Calculated properties

| Compound | Case | Theory | Remark | Result |
|---|---|---|---|---|
| Si-N bond-breaking reaction in wet etching of silicon nitride by aqueous F⁻ (cluster model Si(NH<sub>2</sub>)<sub>3</sub>-NHSiH<sub>3</sub>) | 3 further explicit waters, etchant at 1 mol/L, associative path | ωB97M-V/SMD//B3LYP-D4 | this method missed its lab check | relative Gibbs energy of the pre-reactive complex (25 °C, separated reactants as zero) 25.4 kJ mol⁻¹; relative Gibbs energy of TS1 (Si-F formation, 25 °C, separated reactants taken as zero) 67.9 kJ mol⁻¹; ΔG(INT1, adduct) at 25 °C relative to separated reactants 49.9 kJ mol⁻¹; Gibbs free energy change from the isolated reactants to the second transition state (hydrogen transfer) at 25 °C 77.6 kJ mol⁻¹; G(INT2, adduct) − G(separated reactants) at 25 °C 72.3 kJ mol⁻¹; Gibbs energy ΔG of the Si–N bond-breaking transition state TS3 at 25 °C referenced to infinitely separated reactants 85.3 kJ mol⁻¹ |
| the aqueous cleavage of the Si-O bond of Si(OH)F2-OSi(OH)3 (a cluster model of SiO2) by HF with H3O⁺ | 3 further explicit waters, etchant at 1 mol/L, its parts already together, associative path | PBE0-D3(BJ)/SMD//B3LYP-D4 | this method missed its lab check | relative Gibbs energy of the pre-reactive complex (25 °C, separated reactants as zero) 13.9 kJ mol⁻¹; relative Gibbs energy of TS1 (Si-F formation, 25 °C, separated reactants taken as zero) 39.0 kJ mol⁻¹; ΔG(INT1, adduct) at 25 °C relative to separated reactants 16.2 kJ mol⁻¹; Gibbs free energy change from the isolated reactants to the second transition state (hydrogen transfer) at 25 °C 38.5 kJ mol⁻¹; G(INT2, adduct) − G(separated reactants) at 25 °C 36.1 kJ mol⁻¹; Gibbs energy ΔG of the Si–O bond-breaking transition state TS3 at 25 °C referenced to infinitely separated reactants 44.2 kJ mol⁻¹ |
| oxidative attack by peroxyacetic acid on the Si–H bond of SiH<sub>3</sub>-H in aqueous medium | 3 further explicit waters, etchant at 1 mol/L, one-step oxidation | PBE0-D3(BJ)/SMD//B3LYP-D4 | this method missed its lab check | relative Gibbs energy of the pre-reactive complex (25 °C, separated reactants as zero) 21.9 kJ mol⁻¹; Gibbs energy of the transition state relative to the separated reactants (Si-O forms, H-O forms, Si-H breaks, O-O breaks and H transfer, 25 °C) 118.4 kJ/mol; Gibbs free energy of the product complex relative to the separated reactants at 25 °C -397.1 kJ mol⁻¹ |
| aqueous cleavage of the Al-N bond of [Al(OH)3-NH2]⁻ (a cluster model of AlN in an alkali) by H2O2 (keeping its O-O bond) | 3 further explicit waters, etchant at 1 mol/L, a path on which the metal first binds the new group | DLPNO-CCSD(T)/CBS//B3LYP-D4 plus ωB97M-V/SMD solvation | this method missed its lab check; includes the metal's uptake of water; the metal may hold too few waters | relative Gibbs energy of the pre-reactive complex (25 °C, separated reactants as zero) -47.7 kJ mol⁻¹; relative Gibbs energy of TS1 (Al-O formation, 25 °C, separated reactants taken as zero) -4.1 kJ mol⁻¹; Gibbs free energy change from the separated reactants to the bond-intact intermediate bearing a new non-water ligand on the metal center at 25 °C -51.7 kJ mol⁻¹; Gibbs free energy of TS2 (Al–N bond cleavage) relative to the separated reactants at 25 °C -39.5 kJ mol⁻¹; Gibbs free energy of the product complex relative to the separated reactants at 25 °C -59.2 kJ mol⁻¹ |